Calculated properties

At the HISS level, N replacing O in polar orthorhombic hafnium dioxide [Pca2₁, orthorhombic] (4-fold Hf-coordinated O site, mean distance 2.18 Å, total magnetic moment 0 μB for q = +7 and 1 μB for q = +6) (remark: it has rearranged away from the named sites; a lower electronic state was found; one charge is never the lowest (negative U); an unsure charge correction; a lower structure may be missing; such values missed their lab check) shows a vertical PL energy, conduction band electron captured by the defect at q = +7 of 0.98 eV and a vertical photoionization energy for hole emission from charge state +7 of 5.99 eV.
At the hybrid DFT (HSE06) level, the P–P complex (P_Ge–P_Ge) in germanium (total magnetic moment 1 μB for q = +1 and 0 μB for q = 0) (remark: the pair isn't bound at some charges; such energies were too low in their lab check) shows a vertical PL energy, conduction band electron captured by the defect at q = +1 of 0.26 eV, an optical ionization energy (vertical) for electron detrapping from charge 0 of 0.61 eV, a vertical emission energy for radiative hole capture at charge state 0 of 0.18 eV and a vertical photoionization energy for hole emission from charge state +1 of 0.53 eV.
At the HISS level, the H–Ti complex (Hᵢ–Ti_Al) in aluminium nitride (total spin moment of 1 μB in the +1 charge state and 0 μB in the 0 charge state, with a metastable structure in the +1 charge state) (remark: one charge is never the lowest (negative U); such values missed their lab check) shows a vertical PL energy, conduction band electron captured by the defect at q = +1 of 3.60 eV, an optical ionization energy (vertical) for electron detrapping from charge 0 of 6.13 eV, a vertical emission energy for radiative hole capture at charge state 0 of 0.49 eV and a vertical photoionization energy for hole emission from charge state +1 of 3.02 eV.
At the DD-r2SCAN level, the H–vacancy complex (Hᵢ–V_Ga) in monoclinic gallia (Ga site, CN = 4 (O), d_avg = 1.84 Å, M = 1 μB (q = -1), 0 μB (q = -2), metastable at q = -1) (remark: the host also self-traps holes; such values missed their lab check) shows a vertical emission energy for radiative hole capture at charge state -2 of 0.98 eV and a vertical photoionization energy for hole emission from charge state -1 of 3.80 eV.
According to hybrid DFT (HSE06), the vacancy–O complex (V_As–O_As) in gallium(III) arsenide (total spin moment of 1 μB in the +1 charge state and 0 μB in the 0 charge state, with a metastable structure in the +1 charge state) (remark: one charge is never the lowest (negative U); such energies were too low in their lab check) has a vertical PL energy, conduction band electron captured by the defect at q = +1 of 0.64 eV and a vertical photoionization energy for hole emission from charge state +1 of 0.71 eV.
At the DD-r2SCAN level, Ga on Zn's site next to a vacancy of Zn in wurtzite ZnO [P63mc] (net spin 2 μB at charge +1 and 1 μB at charge 0) (remark: such values missed their lab check) shows a vertical PL energy, conduction band electron captured by the defect at q = +1 of 1.42 eV, an optical ionization energy (vertical) for electron detrapping from charge 0 of 3.16 eV, a vertical emission energy for radiative hole capture at charge state 0 of 0.19 eV and a vertical photoionization energy for hole emission from charge state +1 of 1.92 eV.
At the DFT (r2SCAN) level, the vacancy–Cd complex (V_Ga–Cd_Ga) in gallium(III) nitride (total magnetic moment 3 μB for q = -1 and 2 μB for q = -2) (remark: the spin is unsure; the pair isn't bound at some charges; such energies were too low in their lab check) shows a vertical PL energy, conduction band electron captured by the defect at q = -1 of 0.76 eV, an optical ionization energy (vertical) for electron detrapping from charge -2 of 1.47 eV, a vertical emission energy for radiative hole capture at charge state -2 of 0.90 eV and a vertical photoionization energy for hole emission from charge state -1 of 1.60 eV.
At the DFT (r2SCAN) level, a vacancy of Si next to interstitial H in 4H-SiC [P63mc] (on the hexagonal site of Si, net spin 2 μB at charge -1 and 1 μB at charge -2, in a metastable form at charge -2) (remark: the spin is unsure; such energies were too low in their lab check) shows a vertical PL energy, conduction band electron captured by the defect at q = -1 of 0.37 eV, an optical ionization energy (vertical) for electron detrapping from charge -2 of 0.97 eV, a vertical emission energy for radiative hole capture at charge state -2 of 1.64 eV and a vertical photoionization energy for hole emission from charge state -1 of 2.24 eV.